[r²SCAN] rhombohedral InBS₂ [R-3m]: square root of the per-axis mean-square displacement (MSD) of In at 298 K = 0.196 angstrom, square root of the per-axis mean-square displacement (MSD) of B at 298 K = 0.120 angstrom, square root of the per-axis mean-square displacement (MSD) of S at 298 K = 0.125 angstrom
[r²SCAN] Ba3P3N7 [P2/c]: square root of the per-axis mean-square displacement (MSD) of Ba at 298 K = 0.083 angstrom, square root of the per-axis mean-square displacement (MSD) of P at 298 K = 0.062 angstrom, square root of the per-axis mean-square displacement (MSD) of N at 298 K = 0.079 angstrom
[r²SCAN+rVV10] rhombohedral GeSb₂Te₄: square root of the per-axis mean-square displacement (MSD) of Ge at 298 K = 0.138 angstrom, square root of the per-axis mean-square displacement (MSD) of Sb at 298 K = 0.123 angstrom, square root of the per-axis mean-square displacement (MSD) of Te at 298 K = 0.102 angstrom
[r²SCAN] La2O [P4/mmm]: square root of the per-axis mean-square displacement (MSD) of La at 298 K = 0.104 angstrom, square root of the per-axis mean-square displacement (MSD) of O at 298 K = 0.105 angstrom
[r²SCAN] monoclinic LiYSiO₄ [P2₁/c]: square root of the per-axis mean-square displacement (MSD) of Li at 298 K = 0.110 angstrom, square root of the per-axis mean-square displacement (MSD) of Y at 298 K = 0.065 angstrom, square root of the per-axis mean-square displacement (MSD) of Si at 298 K = 0.064 angstrom, square root of the per-axis mean-square displacement (MSD) of O at 298 K = 0.081 angstrom
[r²SCAN] Sc3SnB [Pm-3m]: square root of the per-axis mean-square displacement (MSD) of Sc at 298 K = 0.080 angstrom, square root of the per-axis mean-square displacement (MSD) of Sn at 298 K = 0.083 angstrom, square root of the per-axis mean-square displacement (MSD) of B at 298 K = 0.070 angstrom
[r²SCAN+rVV10] orthorhombic SrCa₃Te₄ [Cmmm]: square root of the per-axis mean-square displacement (MSD) of Sr at 298 K = 0.104 angstrom, square root of the per-axis mean-square displacement (MSD) of Ca at 298 K = 0.110 angstrom, square root of the per-axis mean-square displacement (MSD) of Te at 298 K = 0.101 angstrom
[r²SCAN+rVV10] rhombohedral KPaAs₂ [R-3m]: square root of the per-axis mean-square displacement (MSD) of K at 298 K = 0.130 angstrom, square root of the per-axis mean-square displacement (MSD) of Pa at 298 K = 0.083 angstrom, square root of the per-axis mean-square displacement (MSD) of As at 298 K = 0.094 angstrom
[r²SCAN] Cs2Mo3O10 [C2/c]: square root of the per-axis mean-square displacement (MSD) of Cs at 298 K = 0.174 angstrom, square root of the per-axis mean-square displacement (MSD) of Mo at 298 K = 0.141 angstrom, square root of the per-axis mean-square displacement (MSD) of O at 298 K = 0.187 angstrom
[r²SCAN] LaCu2O4 [I41/a]: square root of the per-axis mean-square displacement (MSD) of La at 298 K = 0.071 angstrom, square root of the per-axis mean-square displacement (MSD) of Cu at 298 K = 0.071 angstrom, square root of the per-axis mean-square displacement (MSD) of O at 298 K = 0.083 angstrom
[r²SCAN+rVV10] CdZn3Te4 [P-43m]: square root of the per-axis mean-square displacement (MSD) of Cd at 298 K = 0.136 angstrom, square root of the per-axis mean-square displacement (MSD) of Zn at 298 K = 0.130 angstrom, square root of the per-axis mean-square displacement (MSD) of Te at 298 K = 0.113 angstrom
[r²SCAN+rVV10] monoclinic As₂S₅ [C2/c]: square root of the per-axis mean-square displacement (MSD) of As at 298 K = 0.160 angstrom, square root of the per-axis mean-square displacement (MSD) of S at 298 K = 0.178 angstrom
[r²SCAN+U] hexagonal Ca₅Pb₉MnSi₉O₃₃ [P-6]: square root of the per-axis mean-square displacement (MSD) of Ca at 298 K = 0.099 angstrom, square root of the per-axis mean-square displacement (MSD) of Pb at 298 K = 0.110 angstrom, square root of the per-axis mean-square displacement (MSD) of Mn at 298 K = 0.086 angstrom, square root of the per-axis mean-square displacement (MSD) of Si at 298 K = 0.084 angstrom, square root of the per-axis mean-square displacement (MSD) of O at 298 K = 0.125 angstrom
[r²SCAN+rVV10] tetragonal Zn₂GeTe₄ [I-42m]: square root of the per-axis mean-square displacement (MSD) of Zn at 298 K = 0.125 angstrom, square root of the per-axis mean-square displacement (MSD) of Ge at 298 K = 0.112 angstrom, square root of the per-axis mean-square displacement (MSD) of Te at 298 K = 0.113 angstrom
[r²SCAN+rVV10] monoclinic Sr₆TeSe₂S₃ [C2/m]: square root of the per-axis mean-square displacement (MSD) of Sr at 298 K = 0.096 angstrom, square root of the per-axis mean-square displacement (MSD) of Te at 298 K = 0.092 angstrom, square root of the per-axis mean-square displacement (MSD) of Se at 298 K = 0.095 angstrom, square root of the per-axis mean-square displacement (MSD) of S at 298 K = 0.096 angstrom
[r²SCAN+U] monoclinic Mg₄W₂O₉ [C2/c]: square root of the per-axis mean-square displacement (MSD) of Mg at 298 K = 0.074 angstrom, square root of the per-axis mean-square displacement (MSD) of W at 298 K = 0.057 angstrom, square root of the per-axis mean-square displacement (MSD) of O at 298 K = 0.075 angstrom